DFT results

- Pt6AuBi (Fm-3m): PET-OMat-S (machine-learned potential) (remark: without LO-TO splitting) ω_max(Γ) 158 cm^-1
- potassium copper oxide (KCuO) (Cmcm): DFT-PBEsol (remark: without LO-TO splitting) ω_max(Γ) 623 cm^-1
- 2H-aluminium phosphide: DFT-PBEsol (remark: without LO-TO splitting) ω_max(Γ) 433 cm^-1
- intermetallic Sc2NiAl (P4/mmm), with the lattice vectors of Sc2NiIn: MACE-MPA-0 (machine-learned potential) (remark: without LO-TO splitting) ω_max(Γ) 224 cm^-1
- sodium palladium fluoride (Na2PdF6) (P-3m1): DFT-r2SCAN (remark: without LO-TO splitting) ω_max(Γ) 606 cm^-1
- iron disilicide (Fm-3m), under biaxial strain of +3.6% in the (001) plane, other dimensions fixed: DFT-r2SCAN (remark: doubtful: differences from other cells or methods may come from unequal k-meshes, smearings or other settings; without LO-TO splitting) ω_max(Γ) 281 cm^-1
- sulfurous dichloride (P21/m): rVV10 (remark: without LO-TO splitting) ω_max(Γ) 1173 cm^-1
- NbPt2 (Immm), +2% uniaxial strain along [010]: DFT-HSE06 (remark: without LO-TO splitting) ω_max(Γ) 194 cm^-1